Calculated properties

Compound  System  Functional  Remark  Shortest adsorbate–surface O–Ga distance [Å]  Largest change in O–O bond distance upon adsorption [Å]
O₃/fluorinated β-Ga₂O₃(010) (F_t 2.9 nm⁻², F_br 8.7 nm⁻²)  molecular adsorbate, areal density 0.73 nm⁻²  r2SCAN+rVV10  the surface is metastable, as it has a lower form  2.08  0.052